DFT results

the reaction MoO2(CH3C(O)CC(CH3)O)(acac)* → MoO2(acac)* + CH3C(O)CC(CH3)O* on Mo(110), acac: acetylacetonate / r2SCAN+rVV10//rev-vdW-DF2 (remark: the same calculation in rev-vdW-DF2 missed its lab check; close to its periodic image, so may depend on the cell's size; the barrier may be too low, as DFT didn't follow the whole path; the barrier may be far too high, as the path may not begin at the reactant's lowest pose) / activation barrier from the adsorbed reactant 0.92 eV
the reaction Al(CH3)I* → AlI* + CH3* on Al-terminated θ-CuAl2(001) / rev-vdW-DF2 (remark: this method puts whole depositions too far uphill) / reaction energy (each species adsorbed separately) 0.23 eV
face-centred cubic Cu(111) / F / face-centred cubic Cu(111) stack with F at 12 × 10¹⁴ cm⁻², bottom-to-top order, close-packed directions parallel, both leads aligned / r2SCAN meta-GGA (remark: an idealized interface) / mean Bader charge of the interlayer's F atoms -0.75 e / shortest F-Cu distance 2.01 Å
HfCl4 adsorbed on bare Ru(10-10), coverage 1.09 per nm², intact / r2SCAN+rVV10 / deformation energy of the surface 0.22 eV / deformation energy of the adsorbate 3.29 eV / interaction energy of the deformed adsorbate and surface -8.03 eV / nonlocal dispersion term of the adsorption energy -0.87 eV / zero-point energy change on adsorption 0.02 eV / highest harmonic wavenumber of the adsorbate 287 cm-1
orthorhombic Pca2_1 HfO2 with Y and Gd on 6.25% and 6.25% of the cation sites and compensating V_O on 3.12% of the O sites, zero stress, one Hf28Y2Gd2O62 special quasirandom structure (SQS) / r2SCAN meta-GGA / mean static permittivity (at fixed strain) 22.1 / static permittivity along the long axis a (at fixed strain) 19.4 / static permittivity along b (at fixed strain) 22.8 / static permittivity along the polar axis c (at fixed strain) 23.9
amorphous HfO2 with 6.7 OH per nm², hexamethyldisilazane adsorbed, 1.19 nm² cell / transition-state theory on optB88-vdW//r2SCAN+rVV10 (remark: not checked against measurements; one patch of a glass that a learned potential made) / Arrhenius activation energy of molecular desorption (250 °C) 1.11 eV / log10 of the rate constant of molecular desorption in s⁻¹ (150 °C) 5.7 / log10 of the rate constant of molecular desorption in s⁻¹ (250 °C) 8.3 / log10 of the rate constant of molecular desorption in s⁻¹ (350 °C) 10.0 / log10 of the rate constant of molecular desorption in s⁻¹ (450 °C) 11.2
BaZn2Sn2 in P4/nmm, no. 129, r2SCAN-optimized geometry / r2SCAN meta-GGA / ballistic conductance per area (across the (001) plane) 0.114 ×10¹⁵ S/m² / ballistic conductance per area (across the (100) plane) 0.400 ×10¹⁵ S/m² / ballistic conductance per area (across the (110) plane) 0.360 ×10¹⁵ S/m² / ballistic conductance per area (across the (101) plane) 0.377 ×10¹⁵ S/m² / ballistic conductance per area (across the (111) plane) 0.349 ×10¹⁵ S/m²
low-density amorphous InGaZnO4 (4.75 g/cm³), O atom (bonded to 3 In and 1 Ga; 3.10 Å from the defect) at an O vacancy holding one H (charge +1; as H on metal; the missing O was bonded to 1 In, 1 Ga and 1 Zn; nearest metals In at 2.0 Å, Zn at 2.0 Å, Ga at 3.4 Å, In at 3.6 Å and Zn at 4.1 Å) / r2SCAN meta-GGA (remark: not checked against measurements; a learned potential made the glass; without the cell's charged background, about 0.2 eV higher per unit of positive charge; with the core hole its sign may differ) / initial-state O 1s binding-energy shift (relative to its element's mean in the defect-free film) -0.21 eV / initial-state O 1s binding-energy shift (relative to the same atom without the defect) 0.09 eV
GaN, W hopping between interstitial positions, path: the lowest for long-range travel within one plane, charge +3 / r2SCAN meta-GGA (remark: not checked against measurements) / migration barrier 1.26 eV / migration volume (positive if pressure raises the barrier) 1.8 Å³
gas-phase reaction Hf(OtBu)4 → Hf(OtBu)3 + OtBu / PBE0-D3(BJ) (remark: not checked against measurements) / bond dissociation enthalpy at 298 K 482.9 kJ/mol / reaction entropy at 298 K and 1 bar 187 J/(mol K)
PH adsorbate on a Ni/Si-terminated NiSi(010) slab (bulk axes b < a < c) / rev-vdW-DF2 / net Bader charge on the adsorbate -0.85 e / work function change on adsorption (one adsorbate per 1.16 nm²) -0.21 eV / highest harmonic wavenumber of the adsorbate 2242 cm-1
AlN, P dopant on an Al site (P_Al), charge +1, spin 1/2, about Cs symmetry, nucleus: Al with 4 N at 1.87 to 1.98 Å, 2.86 Å from the atom with the most spin, mean of 2 alike / PBEsol on HSE06 geometries (remark: this charge is never the stable one; the isotropic part lacks core polarization) / isotropic ²⁷Al hyperfine coupling a -3.72 MHz / axial ²⁷Al hyperfine coupling b (A∥ = a + 2b) 2.79 MHz
bare W(110), reaction [C5H7O2]* + HfCp2Cl2 → Cl* + [C5H7O2]Hf(C5H5)2Cl* (HfCp2Cl2 = dichlorobis(cyclopentadienyl)hafnium) at a full inhibitor layer of acetylacetone (enol) (bound by Hacac → C5H7O2* + ½ H2; 2.7 per nm²), 1.48 nm² cell, gas at 10 Pa / transition-state theory on optB88-vdW//r2SCAN+rVV10 (remark: not checked against measurements; an unconfirmed saddle; with estimated vibrations) / log10 of the rate constant of the reaction from the adsorbed state in s⁻¹ (250 °C) -7.5
gallium substituting for aluminum at the 180-degree domain wall on (21-30) in wurtzite AlN, kinked IDB*, kink spacing 2½ cells, migrating by kink motion, charge state 0, one defect per 123 Å² of wall / HSE06 on r2SCAN+rVV10 geometries (remark: not checked against measurements) / barrier for the wall to step through the defect (easier direction) 1.486 eV / barrier for the wall to step through the defect (harder direction) 1.487 eV / highest overall climb for the wall to pass the defect (easier direction) 1.610 eV / highest overall climb for the wall to pass the defect (harder direction) 1.611 eV / barrier for the same area of wall without the defect 1.497 eV
clean anatase TiO2(101) with adsorbed N2O, coverage 0.86 × 10¹⁴ cm⁻², molecular state / r2SCAN+rVV10 / net Bader charge on the adsorbate 0.00 e / vacuum level shift on adsorption -0.26 eV
gaseous NF3, name: nitrogen trifluoride / ωB97X-D3(BJ) / N-F distance (center to ligand) 1.365 Å / F-N-F angle 102 degrees
MeCp adsorbed on Ir(111) precovered with 5.6 CO per nm², cell cross-section 1.61 nm^2 / rev-vdW-DF2 / shortest bond from adsorbate C to surface Ir 2.15 Å / longest C-C bond length within the adsorbate 1.50 Å
gas-phase dissociative ionization e⁻ + GaMe2Ph → GaMe2 + Ph⁺ + 2 e⁻ / r2SCAN-D4//ωB97X-D3(BJ) (remark: not checked against measurements) / thermochemical threshold energy at 0 K 11.70 eV
a-In–Ga–Zn–O with cation ratio In:Ga:Zn = 2:1:2, Zn atom (bonded to 4 O; 3.02 Å from the defect) at an O vacancy holding two H (charge 0; as two H on metals; the missing O was bonded to 2 In and 2 Zn; nearest metals In at 2.2 Å, In at 2.2 Å, Zn at 2.6 Å, Zn at 3.1 Å and In at 3.7 Å) / r2SCAN meta-GGA (remark: such values missed their lab check; a learned potential made the glass) / quadrupole coupling C_Q of ⁶⁷Zn -22.3 MHz / field-gradient asymmetry η 0.17
the gas-phase dissociative ionization e⁻ + TaF3(NH2) → TaF3 + NH2⁺ + 2 e⁻ / ωB97M-V//ωB97X-D3(BJ) (remark: not checked against measurements) / thermochemical threshold energy at 0 K 14.77 eV
Si, Zr interstitial defect (Zr_i), defect charge +1, electron spin 3/2, local symmetry close to Td / PBEsol on HSE06 geometries / net spin on all the Si atoms 2.44 electrons / net spin on all the Zr atoms 0.56 electrons
unimolecular decomposition of C2H5Cl(g) to C2H5(g) and Cl(g), parent molecule: chloroethane / B2GP-PLYP-D3(BJ)//ωB97X-D3(BJ) (remark: not checked against measurements) / bond dissociation energy at 0 K 3.48 eV
perovskite modification of LaLuO3, P21/m film in (001) orientation, strained -1% along both in-plane directions, a ≤ b in the pseudocubic basis / r2SCAN+rVV10 (remark: this method missed its lab check; r2SCAN+rVV10 missed a lab check of how strain shifts anatase's soft mode) / soft-mode frequency along a 134 cm-1 / soft-mode frequency along b 93 cm-1 / soft-mode frequency along c 134 cm-1 / soft-mode share of the ionic permittivity along a 0.19 / soft-mode share of the ionic permittivity along b 0.29 / soft-mode share of the ionic permittivity along c 0.17
a-InGaO (In:Ga = 1:1), O atom (bonded to 4 In; 3.28 Å from the defect) at an O vacancy (charge +2; the missing O was bonded to 2 In and 1 Ga; nearest metals Ga at 2.5 Å, In at 2.5 Å, In at 2.6 Å, Ga at 2.7 Å and In at 3.4 Å) / LAK on r2SCAN geometries (remark: such values missed their lab check; a learned potential made the glass) / quadrupole coupling C_Q of ¹⁷O -2.45 MHz